| crystal | space group | case | method | remark | E_form [eV/atom] | measured |
|---|---|---|---|---|---|---|
| Sn2PbS3 | P-3m1 | - | SevenNet-l3i5 (machine-learned potential) | - | -0.45 | - |
| BiIn2GaO6 | R3 | - | vdW-DF-cx | doubtful: it includes the strain energy of another functional's geometry | -1.61 | - |
| PbCaSn2O6 | I-42m | - | MACE-MPA-0 (machine-learned potential) | - | -1.94 | - |
| TlNaI2 | P4/mmm | - | MACE-MPA-0 (machine-learned potential) | - | -1.00 | - |
| KInP2Te7 | C2 | - | DFT (r2SCAN) | doubtful: it includes the strain energy of another functional's geometry | -0.12 | - |
| GeSSe | C2 | C2-type ordering | PET-OMAD-S (machine-learned potential) | - | -0.27 | - |
| BiMnS3 | C2/m | - | r2SCAN+rVV10 | doubtful: it includes the strain energy of another functional's geometry | -0.55 | - |
| Ca3Ag3AsP2 | P3 | - | DFT (LDA) | doubtful: it includes the strain energy of another functional's geometry | -0.84 | - |
| AuTlTe2 | I-4m2 | - | PET-MAD-S 1.6 (machine-learned potential) | - | -0.03 | - |
| CaFe6Bi2 | P3m1 | - | DFT (PBE) | - | 0.27 | - |
| 15R-SiC | R3m | - | DFT (r2SCAN) | doubtful: it includes the strain energy of another functional's geometry | -0.36 | formation enthalpy -65.6 kJ/mol (15R, 298 K) |
| Lu2ScGa9 | P-3m1 | - | PET-MAD-S 1.6 (machine-learned potential) | - | -0.52 | - |
| SnGe2SiO8 | Pmmm | - | DFT (PBEsol) | doubtful: it includes the strain energy of another functional's geometry | -1.91 | - |
| LiAlCo4Se8 | F-43m | - | DFT (LDA) | - | -0.42 | - |
| fct CoPt | - | - | DFT (PBE) | - | -0.08 | - |
| In2NP | P3m1 | - | DFT (r2SCAN) | doubtful: it includes the strain energy of another functional's geometry | -0.05 | - |
| W2S3Te | Imm2 | - | MACE-MPA-0+D3(BJ) (machine-learned potential) | - | -0.68 | - |
| Sr3MnVO7 | Amm2 | - | PBE+U | - | -2.82 | - |
| BaGeMoO6 | P312 | - | rVV10 | - | -2.29 | - |
| Hf2PtGa | Pmmm | - | MACE-MPA-0 (machine-learned potential) | - | -0.68 | - |
| RbGaCuN2 | P-4m2 | - | DFT (PBE) | doubtful: it includes the strain energy of another functional's geometry | 0.33 | - |
| In3Te2S | P-3m1 | - | MACE-MPA-0 (machine-learned potential) | - | -0.33 | - |
| GeNbCSn | Pmm2 | - | DFT (PBE) | - | 0.50 | - |
| rock-salt titanium nitride | Fm-3m | - | DFT (PBE) | - | -1.75 | formation enthalpy -337.6 kJ/mol (298.15 K) |